DFT results

TASK run on an O vacancy near the interface of HfO2 on Ge(001), 0.4 Å into the amorphous HfO2 from interface 1, the upper (001) face of Ge against HfO2, at a site bonded to 2 Ge + 1 Hf (remark: one site in one model; one charge is only metastable; a nearby site is lower; a lower state of another sort isn't counted; includes a wider rearrangement of the stack; a lower structure may be missing; a broken-symmetry spin state; the same calculation in HSE06 missed its lab check) finished: transition level above valence band of Ge (+2/0) = -0.40 eV
HSE06 run on regular germanium-germanium bond close to the Ge(001)/nitrided GeO2 interface, 0.1 Å into the amorphous GeO2 from interface 2, at a site bonded to 3 Ge + 1 O (remark: one site in one model; a metastable level; not converged with the cell's size; this method missed its lab check) finished: transition level above valence band of Ge (-1/-2) = 0.49 eV, transition level below conduction band of Ge (-1/-2) = 0.17 eV, transition level above valence band of amorphous GeO2 (-1/-2) = 3.84 eV, transition level below conduction band of amorphous GeO2 (-1/-2) = 1.35 eV
HSE06 run on oxygen vacancy near the Al2O3/Ge(001) interface, 0.4 Å into the amorphous Al2O3 from interface 1, the upper (001) face of Ge against Al2O3, at a site bonded to 1 Al + 2 Ge (remark: one site in one model; one charge is only metastable; includes a wider rearrangement of the stack; the carrier is trapped on other atoms nearby; its rebonding leaves an atom further out short of a bond; not converged with the cell's size; this method missed its lab check) finished: transition level above valence band of Ge (0/-1) = 1.17 eV, transition level below conduction band of Ge (0/-1) = -0.51 eV, transition level above valence band of amorphous Al2O3 (0/-1) = 3.45 eV, transition level below conduction band of amorphous Al2O3 (0/-1) = 1.99 eV, transition level above valence band of Ge (0/-2) = 0.88 eV, transition level below conduction band of Ge (0/-2) = -0.22 eV